Computed values

According to r2SCAN, Na6 O10 Ru3 [P1, No. 1] has an average volume per atom of 12.0 Å3/atom.
At the r2SCAN level, Ga3 Na1 P2 S2 [P-4m2, No. 115] shows an average volume per atom of 21.9 Å3/atom.
According to r2SCAN+rVV10, Y6Ni2Zn [Immm] (no spin) has an average volume per atom of 24.4 Å3/atom.
At the r2SCAN level, Cd1 Gd2 Ge2 [P4/mbm, No. 127] shows an average volume per atom of 22.9 Å3/atom.
According to r2SCAN, Be2 Ni3 Zr1 [P-62m, No. 189] has an average volume per atom of 11.7 Å3/atom.
According to r2SCAN+U, Ba2 Fe1 O5 V1 [Cmmm, No. 65] has an average volume per atom of 14.0 Å3/atom.
At the r2SCAN+U level, Fe5 Ni1 O8 [R-3m, No. 166] shows an average volume per atom of 10.7 Å3/atom.
At the r2SCAN+rVV10 level, Au2 Br6 Re1 [I4/m, No. 87] shows an average volume per atom of 30.2 Å3/atom.
According to r2SCAN, Co1 H6 Rb1 V1 [C2/m, No. 12] has an average volume per atom of 9.6 Å3/atom.
At the r2SCAN+rVV10 level, Eu3(PO4)2 [P-3m1] shows an average volume per atom of 13.3 Å3/atom.
At the r2SCAN level, CsRbSr2F6 [R3] shows an average volume per atom of 22.7 Å3/atom.
According to HSE06+D3, Bi1 Fr1 Lu2 Se6 [Cm, No. 8] has an average volume per atom of 28.9 Å3/atom.